PBEsol run on ReMoS2Te2(110) slab [Imm2], 10.1 Å film finished: surface energy = 0.6 J/m2
PET-OMat-S (machine-learned potential) run on Tl2Ba(10-10) slab [P6_3/mmc], 4.5 Å film finished: surface energy = 0.5 J/m2
PBEsol run on C54 TiGe2 [Fddd], (001) surface, 6.6 Å film (remark: doubtful: it includes the strain energy of another functional's geometry) finished: surface energy = 1.8 J/m2
LDA run on Si2CGe(11-20) slab [R3m], 5.0 Å film (remark: doubtful: the cell, or its vacuum, may be too small for this result) finished: surface energy = 0.9 J/m2
PBE run on L12 NiAu3 [Pm-3m], (111) surface, 6.8 Å film (remark: doubtful: it includes the strain energy of another functional's geometry) finished: surface energy = 0.8 J/m2
PBEsol run on PtCrTe2(11-20) slab [P-3m1], 8.4 Å film finished: surface energy = 0.5 J/m2
PBEsol run on zinc-blende GaSb [F-43m], (110) surface, 8.6 Å film finished: surface energy = 0.6 J/m2
PBEsol run on MgNaAs(001) slab [P4/nmm], 21.6 Å film (remark: doubtful: it includes the strain energy of another functional's geometry) finished: surface energy = 0.3 J/m2
RPBE+D3 run on hexagonal trilithium antimonide(0001) slab [P6_3/mmc], 4.2 Å film finished: surface energy = 0.6 J/m2
rigid-ion Morse (force field) run on MgO [Pm-3n], (001) surface, 9.4 Å film finished: surface energy = 1.6 J/m2 [experiment: MgO (Fm-3m): surface energy = 1.15 J/m² (single crystal, (001) face, 298 K, in air, cleavage)]
r²SCAN run on Ta [Im-3m], (001) surface, 4.9 Å film (remark: doubtful: it includes the strain energy of another functional's geometry) finished: surface energy = 2.7 J/m2 [experiment: Ta (bcc, Im-3m): mean surface energy = 2.9 J/m² (best value, extrapolated to 0 K)]
r²SCAN run on Al2Ga2InSb5(11-20) slab [R3m], 8.9 Å film (remark: doubtful: it includes the strain energy of another functional's geometry) finished: surface energy = 0.5 J/m2
WC run on L21 Zn2AgAu(110) slab, 8.8 Å film (remark: doubtful: it includes the strain energy of another functional's geometry) finished: surface energy = 1.0 J/m2
LDA run on MnSiSb2(11-20) slab [P3m1], 8.1 Å film (remark: doubtful: it includes the strain energy of another functional's geometry) finished: surface energy = 0.4 J/m2
PET-OMat-S (machine-learned potential) run on fcc cobalt metal(110) slab, 3.7 Å film finished: surface energy = 2.5 J/m2 [experiment: Co (Fm-3m): mean surface energy = 2.282 J/m² (high temperature, near melting point)]
AM05 run on rock-salt titanium(III) nitride(001) slab [Fm-3m], 12.6 Å film (remark: doubtful: it includes the strain energy of another functional's geometry) finished: surface energy = 1.4 J/m2